Simulation summary

Compound & Space group & Theory & Result \\
\hline
Co7Te4O12Br6 & C2/c & r2SCAN+U & elastic constant (C44) 19.7 GPa; elastic constant (C55) 16.6 GPa; elastic constant (C66) 15.4 GPa; elastic constant (C15) -4.4 GPa; elastic constant (C25) -3.2 GPa; elastic constant (C35) -10.5 GPa \\
SrSnP2O8 & C2/c & DFT (r2SCAN) & elastic constant (C46) 12.7 GPa \\